First-principles data

Q: What does r2SCAN give for a Si vacancy near the interface of SiO2 on the polar faces of 4H-SiC (6.4 Å into the 4H-SiC from interface 2, the C face, (000-1), of 4H-SiC against SiO2, at a site bonded to 4 C) (remark: one site in one model; the defect moves or rebonds away from this site; a broken-symmetry spin state; the same calculation in HSE06 missed its lab check)?
A: The effective correlation energy U (charge +1) is 0.81 eV, the effective correlation energy U (charge 0) is -0.55 eV and the effective correlation energy U (charge -1) is 0.84 eV.

Task: estimate the DD-PBE0 result for N on O's site in amorphous InGaZnO4 (cooled at 3 K/ps) (at an O site originally bonded to Ga at 1.85 Å, Zn at 1.97 Å, Zn at 2.14 Å, In at 2.21 Å) (remark: a learned potential made the glass; not checked against measurements, and a related check on crystals missed; a single hole may be bound too weakly; one site in one model; includes a lasting rearrangement of the glass).
Answer: effective correlation energy U 0.21 eV